Computed values

[DFT (PBEsol)] PSU (P4/nmm): elastic stiffness constant C13 = 55.91 GPa, elastic stiffness constant C33 = 184.5 GPa, elastic stiffness constant C44 = 69.75 GPa, largest local magnetic moment (spin contribution) = 1.662 μ_B, ν_VRH = 0.252, polycrystalline P-wave velocity = 4.719 km s⁻¹; vs experiment: ordered moment 1.6 μB (ZrSiS type, for U)
[r2SCAN meta-GGA] GaIrRuZn (F-43m): average volume per atom = 13.6 Å³ per atom
[r2SCAN meta-GGA] BeHg3Te4 (I-42m): elastic stiffness constant C33 = 58.70 GPa, elastic stiffness constant C44 = 24.78 GPa, ν_VRH = 0.319, polycrystalline P-wave velocity = 3.055 km s⁻¹, polycrystalline shear wave velocity = 1.574 km s⁻¹, Θ_D (elastic) = 165.9 K
[PET-MAD-S 1.6 (machine-learned potential)] Ag3HfKTe4 (P-43m) (remark: without LO-TO splitting): highest phonon wavenumber at q = 0 (without LO–TO splitting) = 201 cm⁻¹
[TPSS] HfTi4MoSi4 (P4/m): density of states within about 0.2 eV of the Fermi energy = 0.468 states/eV per atom
[PET-OMat-S (machine-learned potential)] Br2Cl4CsPtRb (I-4m2): formation enthalpy = -1.36 eV per atom
[HSE06 hybrid DFT] Al2Ru (Cmcm): density of states within about 0.2 eV of the Fermi energy = 0.239 states/eV per atom, isotropic shear modulus μ (Hill approximation) = 99.04 GPa, isotropic Young's modulus in the Voigt–Reuss–Hill (VRH) scheme = 251.7 GPa, ΔE relative to Fddd = 94.00 meV/atom, ν_VRH = 0.270, polycrystalline P-wave velocity = 7.076 km s⁻¹
[r2SCAN meta-GGA] CdLi2MgN2 (R3m): CBM effective mass = 0.16 m_e
[LDA+SOC] CFe2RuZn (P4/mmm), at p = 10 GPa: magnetic moment per atom = 0.59 μB per atom
[SevenNet-l3i5 (machine-learned potential)] CaCdCu4O6 (P2_1/m): average volume per atom = 12.6 Å³ per atom
[DFT (PBEsol)] SnGeSc4Se8 (R3m): average volume per atom = 25.8 Å³ per atom
[DFT (PBEsol)] Sr2SnO4 (strontium orthostannate) (P4_2/ncm), +1% strain along the [001] axis, no transverse cell relaxation: median optical transition energy E_med = 8.314 eV, E_strained − E_unstrained = 0.796 meV/atom, uniaxial stress (+ tensile, − compressive) = 2.043 GPa
[r2SCAN meta-GGA] Ga7P5As2 (I-4m2): calculated min. direct gap = 1.687 eV
[optB86b-vdW] C6F15P (R-3), at p = 1.5 GPa: calculated band gap = 4.83 eV
[PBEsol+DMFT] Cs2MoBr5I (I4mm), -1.5% biaxial strain in the (001) plane: largest long-lived d-shell local moment in the paramagnetic state = 1.900 μ_B, largest unscreened (instantaneous) d-shell local moment = 2.350 μ_B, effective mass enhancement = 3.224
[HSE06 hybrid DFT] Al2Mg4Y3 (C2/m): average volume per atom = 24.4 Å³ per atom